1. Hg<sub>7</sub>ZnSSe<sub>7</sub> in P3m1, no. 156: PET-MAD-S 1.6+D3(BJ) (machine-learned potential) lowest optical phonon frequency at Γ (imaginary shown as negative) 13.45 1/cm
2. Au<sub>3</sub>Na<sub>2</sub>KSbP in R3m, no. 160, (0001)-plane biaxial strain: +1.6%: r2SCAN meta-GGA (remark: without LO-TO splitting) highest optical phonon frequency at Γ 331 1/cm
3. KCsS in P4<sub>2</sub>/mmc, no. 131: GGA-PBEsol atomic volume 38.8 Å^3/atom
4. FeTi<sub>4</sub> in I4/m, no. 87, under 6 GPa: HSE06 hybrid DFT near-Fermi-level density of states (DOS, window half-width ≈ 0.2 eV) 0.823 states/eV per atom
5. Au<sub>2</sub>PtPd<sub>3</sub>Hf<sub>2</sub> in C222, no. 21: PET-OMAD-S (machine-learned potential) incompressibility 189 GPa
6. Zn<sub>2</sub>PdBa in R-3m, no. 166: HSE12s+SOC calculated energy gap 0.00 eV
7. PbH<sub>2</sub>CdO<sub>2</sub>Cl<sub>2</sub> in P3m1, no. 156: TPSS m<sub>e</sub>* 0.36 mₑ
8. BiOsNb in F-43m, no. 216: HSE06 hybrid DFT atomic volume 20.6 Å^3/atom
9. TiSc<sub>2</sub>CaO<sub>6</sub> in R3, no. 146: r2SCAN meta-GGA ρ<sub>calc</sub> 3.839 g/cm3, mean distance to the closest neighbouring atom 2.017 Å, length of lattice vector a 5.357 Å, unit-cell edge length c 14.30 Å, average distance from the Sc site to its 6 nearest neighbors 2.122 Å
10. PtSnTe<sub>4</sub> in Imma, no. 74: r2SCAN meta-GGA incompressibility 30 GPa
11. Ca<sub>2</sub>SrS<sub>3</sub> in P-3m1, no. 164: HSE06 hybrid DFT calculated energy gap 3.41 eV
12. AgAuPdY in I-4m2, no. 119: GGA-PBEsol lowest optical phonon frequency at Γ (imaginary shown as negative) 99.54 1/cm, ρ<sub>ph</sub>(300 K) in the ab plane 9.619 μΩ-cm, phonon-limited electrical resistivity ρ<sub>c</sub> at room temperature 12.65 μΩ-cm, e-ph coupling constant 0.176, electron mean free path at room temperature 17.31 nm
13. HfMo2Si6 in C222: MS1 formation enthalpy -0.30 eV per atom
14. Fe9Ge in C2/m: HISS near-Fermi-level density of states (DOS, window half-width ≈ 0.2 eV) 0.319 states/eV per atom, spin polarisation of the electronic states near the Fermi level -35.47 %, largest on-site spin moment 2.989 μB
15. SnHf<sub>4</sub>S<sub>6</sub>Se<sub>4</sub> in P3m1, no. 156: rVV10 calculated E<sub>g</sub>^dir 1.175 eV
16. Ba<sub>3</sub>SSe<sub>2</sub> in P-3m1, no. 164: GGA-PBEsol n<sub>∞</sub> (orientational average) 2.311, optical anisotropy Δn (n<sub>e</sub> − n<sub>o</sub>) -0.002
17. Hf<sub>3</sub>Si<sub>3</sub>N<sub>8</sub> in R-3m, no. 166: HSE06 hybrid DFT atomic volume 10.7 Å^3/atom
18. RbFr<sub>2</sub>H<sub>3</sub> in I4/mmm, no. 139, (100)-plane biaxial strain: -2%: revTPSS calculated E<sub>g</sub>^dir 2.563 eV
19. LuLaCdSiO<sub>6</sub> in R3, no. 146: GGA-PBEsol Debye characteristic temperature from elastic data 401.2 K
20. VPt3Zn2 in P4/mmm: rev-vdW-DF2 calculated energy gap 0.00 eV
21. TiMoGe in Pmm2: SevenNet-0 (machine-learned potential) polycrystalline shear modulus in the Voigt-Reuss-Hill approximation 39.05 GPa, aggregate Young's modulus Y (VRH) 108.8 GPa, Voigt-Reuss-Hill Poisson ratio ν<sub>VRH</sub> 0.394, longitudinal wave speed c<sub>L</sub> in a polycrystal 5.400 km s⁻¹, S-wave velocity of the polycrystalline material 2.263 km s⁻¹, Debye characteristic temperature from elastic data 304.2 K
22. GeSi5C2 in Pmm2, +3.6% uniaxial strain along [100], other dimensions held: HISS (remark: doubtful) calculated E<sub>g</sub>^dir 0.497 eV
23. PdRuZr<sub>2</sub> in Fm-3m, no. 225: optB88-vdW (remark: without LO-TO splitting) highest optical phonon frequency at Γ 186 1/cm
24. NbAgKRbO<sub>4</sub> in I-4, no. 82: r2SCAN meta-GGA (remark: doubtful: the cell and its end members may not have kept one structure) E<sub>mix</sub> (ref. K<sub>2</sub>AgNbO<sub>4</sub> and Rb<sub>2</sub>AgNbO<sub>4</sub>, both I-4) 18.67 meV/atom